Computed values

* parallel bilayer of GaS with its upper layer shifted 5/12 of the cell's long diagonal from AbbA AbbA stacking, under a vertical pressure of 4 GPa, sites lettered from the bottom, anions in capitals, AbbA BccB is at 1/3: r2SCAN+rVV10 (remark: not checked against measurements) E − E(AbbA BccB), or H − H(AbbA BccB) 22.96 meV per unit cell, vdW gap d_vdW (atomic plane to atomic plane) 2.818 Å, potential step (top vacuum minus bottom vacuum) -19.6 mV